Calculated properties

Q: What does r2SCAN give for Ga₂Ge₄Sr₃ (C2/m)?
A: The colour CIELAB (L*) is 76, the colour CIELAB (a*) is -1, the colour CIELAB (b*) is -2 and the colour CIELAB (C*) is 3.

Task: estimate the r2SCAN result for Au₂InY₂ (P4/mbm).
Answer: colour CIELAB (L*) 75, colour CIELAB (a*) 11, colour CIELAB (b*) 1 and colour CIELAB (C*) 11

Q: What does r2SCAN give for AsNb₂Pd₈ (Immm)?
A: The colour CIELAB (L*) is 81, the colour CIELAB (a*) is 0.00, the colour CIELAB (b*) is 2 and the colour CIELAB (C*) is 2.

Task: estimate the r2SCAN+rVV10 result for ScSe₃ (Cmcm).
Answer: colour CIELAB (L*) 76, colour CIELAB (a*) 20, colour CIELAB (b*) 3 and colour CIELAB (C*) 20